Calculated properties

At the CHGNet 0.3.0 (machine-learned potential) level, Sr2Mn2O5 (P4/mmm) (started as P4/mmm) (remark: not the ground state) shows an energy relative to the Pbam structure of 50.26 meV/atom.
According to DFT-LDA, Ta2O5 (I4/mmm) has an energy relative to the Pbam structure of 57.28 meV/atom.